First-principles data

Formula	System	Theory	Remark	Bader net charge q_B of Mo at the top of the migration barrier [e]	Total magnetization at the diffusion saddle point [μ_B]	Mo nearest-neighbor distance at the top of the migration barrier [Å]	Strain energy of the glass at the transition state of migration [eV]
extra Mo atom in organosilicate glass (SiCOH) whose bridges are one-quarter CH₂	in charge state 0, mean value across supercells	DFT-r2SCAN	the glass is a bond-switching model	0.91	2.7	1.76	6.15